When tetragonal MnTiMoCo (P4mm) is calculated with DFT-LDA (remark: doubtful: it includes the strain energy of another functional's geometry), the enthalpy of formation is -0.09 eV atom⁻¹. When orthorhombic Ga$_{2}$SiO$_{5}$ (Pnma) is calculated with r²SCAN, the enthalpy of formation is -2.45 eV atom⁻¹. We ran HSE on trigonal La$_{2}$Au$_{6}$Si (P-3m1) and found that its enthalpy of formation is -0.60 eV atom⁻¹. We ran r²SCAN on orthorhombic Sr$_{3}$Cu$_{2}$Sn$_{2}$ (Immm) (remark: doubtful: it includes the strain energy of another functional's geometry) and found that its enthalpy of formation is -0.45 eV atom⁻¹. When Al4Te4BrClI2 (P1) is calculated with vdW-DF2, the enthalpy of formation is -0.92 eV atom⁻¹. We ran vdW-DF3-opt2 on hexagonal SnTe$_{2}$ (P6$_{3}$mc) and found that its enthalpy of formation is -0.12 eV atom⁻¹. When rhombohedral PdB$_{2}$SiO$_{6}$ (R-3) is calculated with r²SCAN (remark: doubtful: a missing or small moment may come from starting with too little spin, or none), the enthalpy of formation is -2.09 eV atom⁻¹. We ran mBEEF on tetragonal VSiSe (P4/nmm) (remark: doubtful: it includes the strain energy of another functional's geometry) and found that its enthalpy of formation is -0.40 eV atom⁻¹. When orthorhombic ZrO$_{2}$ (Pbcn) is calculated with N12, the enthalpy of formation is -3.40 eV atom⁻¹. In the lab, ZrO2 (monoclinic, P21/c) shows a formation enthalpy of -261.5 kcal/mol, or -3.78 eV/atom (298 K). When tetragonal Au$_{3}$CuS$_{2}$ (I4$_{1}$/amd) is calculated with PET-MAD-S 1.6 (machine-learned potential), the enthalpy of formation is -0.06 eV atom⁻¹. We ran GGA-PBEsol on monoclinic ordered Hf$_{0.25}$Ti$_{0.75}$Al$_{2}$ (Cm) and found that its enthalpy of formation is -0.43 eV atom⁻¹. When tetragonal MgSiBi$_{2}$ (P4/mmm) is calculated with MS-B86bl, the enthalpy of formation is 0.27 eV atom⁻¹. When tetragonal PdAuIn$_{4}$ (P4/mmm) is calculated with HSE, the enthalpy of formation is -0.41 eV atom⁻¹. When hexagonal Mn$_{6}$ZnGe (P-6m2) is calculated with PET-OMat-S (machine-learned potential), the enthalpy of formation is 0.00 eV atom⁻¹. When tetragonal TiIr$_{2}$Al$_{5}$ (I4/mmm) is calculated with GGA-PBEsol, the enthalpy of formation is -0.65 eV atom⁻¹. When tetragonal LaAu$_{2}$GeSb (P4/nmm) is calculated with SCAN (remark: doubtful: it includes the strain energy of another functional's geometry), the enthalpy of formation is -0.77 eV atom⁻¹. When Sn2ZrSe5Te (P3m1) is calculated with rMS-RPBEl (remark: doubtful: it includes the strain energy of another functional's geometry), the enthalpy of formation is -0.57 eV atom⁻¹. We ran GGA-PBEsol on trigonal Ni$_{7}$AuSn$_{8}$ (P-3m1) and found that its enthalpy of formation is -0.29 eV atom⁻¹. When monoclinic ordered YZrSe$_{1.5}$S$_{1.5}$ (Pm) is calculated with HSE, the enthalpy of formation is -1.85 eV atom⁻¹. When monoclinic VZr$_{5}$C$_{6}$ (C2/m) is calculated with GGA-PBEsol, the enthalpy of formation is -0.79 eV atom⁻¹. We ran RPA@PBEsol on TiMnRu2 (P4/mmm) (remark: doubtful: it includes the strain energy of another functional's geometry) and found that its enthalpy of formation is -0.42 eV atom⁻¹. When Cd5Hg2S7 (R3m) is calculated with PET-OMat-S (machine-learned potential), the enthalpy of formation is -0.50 eV atom⁻¹. We ran RPA@r²SCAN on tetragonal Ti$_{2}$VW$_{3}$ (P4/mmm) and found that its enthalpy of formation is 0.11 eV atom⁻¹. When Li2GeO3 (Imm2) is calculated with RPA@r²SCAN, the enthalpy of formation is -2.15 eV atom⁻¹.